{"compound": "TiNiCuAl", "space_group": "F-43m", "system": "at 8 GPa", "method": "BEEF-vdW", "frequency of the lowest Γ-point optical mode (negative values denote imaginary frequencies) [1/cm]": 155.5}
{"compound": "Tl2Ba2O5", "space_group": "Ima2", "system": "(001) in-plane biaxial strain of +2.4%", "method": "N12", "frequency of the lowest Γ-point optical mode (negative values denote imaginary frequencies) [1/cm]": -270.1}
{"compound": "PoO2", "space_group": "Fm-3m", "system": "+3% biaxial strain in the (001) plane, other dimensions held", "method": "r2SCAN meta-GGA", "frequency of the lowest Γ-point optical mode (negative values denote imaginary frequencies) [1/cm]": -111.7}
{"compound": "ZrNb2Mn", "space_group": "Immm", "method": "r2SCAN meta-GGA", "frequency of the lowest Γ-point optical mode (negative values denote imaginary frequencies) [1/cm]": 127.0}
{"compound": "NaHS", "space_group": "P21/m", "method": "r2SCAN meta-GGA", "frequency of the lowest Γ-point optical mode (negative values denote imaginary frequencies) [1/cm]": 83.29}
{"compound": "ordered Ga0.5Al0.5BP2", "space_group": "Pm", "system": "(100) in-plane biaxial strain of -1.6%", "method": "HSE06 hybrid DFT", "frequency of the lowest Γ-point optical mode (negative values denote imaginary frequencies) [1/cm]": 87.83}
{"compound": "tetragonal zircon BiVO4", "space_group": "I41/amd", "method": "DFT (PBEsol)", "frequency of the lowest Γ-point optical mode (negative values denote imaginary frequencies) [1/cm]": 70.13}
{"compound": "RuLa3Sb", "space_group": "Pm-3m", "method": "MACE-MPA-0 (machine-learned potential)", "frequency of the lowest Γ-point optical mode (negative values denote imaginary frequencies) [1/cm]": 15.15}
{"compound": "Cu3Li", "space_group": "Pm-3m", "method": "HSE06 hybrid DFT", "frequency of the lowest Γ-point optical mode (negative values denote imaginary frequencies) [1/cm]": 159.3}
{"compound": "Li6S2Se", "space_group": "I4/mmm", "method": "DFT (PBEsol)", "frequency of the lowest Γ-point optical mode (negative values denote imaginary frequencies) [1/cm]": 115.5, "average high-frequency dielectric constant": 4.133, "average κ_L at 300 K [W/mK]": 7.810, "lattice thermal conductivity perpendicular to the c axis at 300 K [W/mK]": 8.987, "κ_L along the c axis at 300 K [W/mK]": 5.455, "directionally averaged lattice thermal conductivity at 300 K without isotope scattering [W/mK]": 8.191}
{"compound": "In2Al2PAs3", "space_group": "P3m1", "method": "r2SCAN meta-GGA", "frequency of the lowest Γ-point optical mode (negative values denote imaginary frequencies) [1/cm]": 38.84, "average κ_L at 300 K [W/mK]": 16.61, "lattice thermal conductivity perpendicular to the c axis at 300 K [W/mK]": 19.42, "κ_L along the c axis at 300 K [W/mK]": 10.99, "directionally averaged lattice thermal conductivity at 300 K without isotope scattering [W/mK]": 16.63}
{"compound": "In3Cu2", "space_group": "P-3m1", "method": "DFT (PBEsol)", "frequency of the lowest Γ-point optical mode (negative values denote imaginary frequencies) [1/cm]": 70.12}
{"compound": "ordered MgSiP0.5Sb1.5", "space_group": "C2", "method": "r2SCAN meta-GGA", "frequency of the lowest Γ-point optical mode (negative values denote imaginary frequencies) [1/cm]": 63.04}
{"compound": "MgHgZn2Se4", "space_group": "P-4m2", "method": "r2SCAN meta-GGA", "frequency of the lowest Γ-point optical mode (negative values denote imaginary frequencies) [1/cm]": 26.65}
{"compound": "KGeP", "space_group": "R3m", "method": "DFT-LDA", "frequency of the lowest Γ-point optical mode (negative values denote imaginary frequencies) [1/cm]": 104.0}
{"compound": "Pb2Sn3HgS6", "space_group": "Cm", "method": "SevenNet-l3i5 (machine-learned potential)", "frequency of the lowest Γ-point optical mode (negative values denote imaginary frequencies) [1/cm]": 24.84}